First-principles data

Formula	Space group	System	Method	Calculated bandgap [eV]
tetragonal CrMn6Mo3V2	I4mm	at 1.5 GPa	r2SCAN	0.0